First-principles data

crystal  space group  case  experiment  method  remark  result
In2NAs  R3m  neutral H interstitial, under -2% of biaxial strain in the (0001) plane (on the ordered crystal's own axes), 28-atom cell, from the pure elements  -  PBE+D3  doubtful: it includes the strain energy of another functional's geometry  defect formation energy -0.1 eV
NbTiCN  C2/m  (010) surface, 7.7 Å film  -  r2SCAN+rVV10  -  density of states within about 0.2 eV of the Fermi level 0.414 states/eV per atom
AlGaNP  P3m1  (11-20) surface, 5.2 Å film  -  SevenNet-l3i5 (machine-learned potential)  -  surface energy 0.5 J/m²
ordered Sn0.5Ge0.5O2  Cmmm  neutral Sn vacancy, 24-atom cell  -  LAK  -  largest spin moment on one atom 0.711 μB
monoclinic InSe  -  2D sheet, 3 layers  -  PET-OMAD-S+D3(BJ) (machine-learned potential)  -  cleavage energy 0.9 J/m²
CuO  P42/mmc  (101) surface, 5.1 Å film  -  PW91  -  density of states within about 0.2 eV of the Fermi level 0.706 states/eV per atom
ordered GaP0.5As0.5  Cm  neutral As vacancy (site 2 of 2), 32-atom cell, from the pure elements  -  r2SCAN meta-GGA  -  defect formation energy 3.9 eV
Ta2HfSi6  C222  (001) surface, 13.3 Å film  -  GGA-PBE  -  density of states within about 0.2 eV of the Fermi level 0.447 states/eV per atom
Ga4AlAs5  I-4  (100) surface, 18.0 Å film  -  HSE06@PBE  -  ionization potential 5.3 eV
InGa2As3  I-4m2  -  -  rVV10  -  volume 26 Å³ per atom
MoRe3O12  P4/mmm  F incorporated on the O sublattice (site 4 of 4), 1 in 24  -  r2SCAN meta-GGA  -  density of states within about 0.4 eV of the Fermi level 0.223 states/eV per atom
CuAl2  P-3m1  neutral Al vacancy, under +2% of biaxial strain in the (0001) plane ({111} on the underlying cubic axes), 27-atom cell, Al-rich  -  GGA-PBEsol  doubtful  defect formation energy 1.5 eV
ordered Sn0.5Ge0.5S  Pmc2_1  2D sheet, 2 layers  -  rVV10  -  calculated band gap 1.1 eV
NbTaLi16P8O  R3  neutral Cu interstitial, 27-atom cell, from the pure elements  -  GGA-PBEsol  -  defect formation energy 0.9 eV
hexagonal close-packed Pt  -  substitutional Au, 1 in 36  -  r2SCAN meta-GGA  -  lattice constant a 2.741 Å; lattice constant c 4.767 Å; mean distance from the doped site to its 12 nearest neighbours 2.817 Å; change in volume per atom 0.320 %
Si  -  -  a = 5.43 Å (face-centred cubic), density = 2.33 g/cm³ (bulk)  r2SCAN meta-GGA  -  lattice constant a 5.440 Å; density 2.318 g/cm³; mean distance to the nearest neighbour 2.356 Å; mean distance from Si to its 4 nearest neighbours 2.356 Å
Al2RhRu  P4/mmm  -  -  GGA-PBEsol  -  shear modulus (Hill average) 119.7 GPa; Young's modulus (Hill average) 302.9 GPa; elastic constant C11 374.8 GPa; elastic constant C12 128.3 GPa; elastic constant C13 142.4 GPa; elastic constant C33 358.9 GPa
InS  P-6m2  2D sheet, 2 layers  -  HSE06+D3(BJ)  -  ionization potential 6.6 eV
Cs3HF2  Immm  (001) surface, 19.2 Å film  -  GGA-PBEsol  -  electron affinity 0.7 eV
GaSe  -  neutral Ga vacancy in a sheet, 36-atom cell  -  GGA-PBEsol  -  work function 5.7 eV
CdI2  R3m  2D sheet, 1 layer  -  PBE+D3(BJ)  -  electron affinity 3.8 eV
GaInS3  R3c  -  -  DFT-LDA  -  volume 19 Å³ per atom
α-Zr  P63/mmc  (11-20) surface, 4.8 Å film  Zr (α, P63/mmc): work function = 4.05 eV  GGA-PBEsol  -  work function 2.6 eV
rhombohedral TiBaO3  -  neutral Ba vacancy, 35-atom cell, from the pure elements  -  GGA-PBEsol  doubtful: it includes the strain energy of another functional's geometry  defect formation energy 9.4 eV